binary-encounter-Bethe (BEB) theory on G0W0 levels//ωB97X-D3(BJ) run on gaseous ReI2, name: rhenium diiodide (remark: not checked against measurements) finished: total cross section for ionization by electron impact at 10 eV = 0.298 Å², total cross section for ionization by electron impact at 12 eV = 2.21 Å², total cross section for ionization by electron impact at 15 eV = 5.70 Å², total cross section for ionization by electron impact at 20 eV = 10.0 Å², total cross section for ionization by electron impact at 30 eV = 14.7 Å², total cross section for ionization by electron impact at 50 eV = 17.2 Å²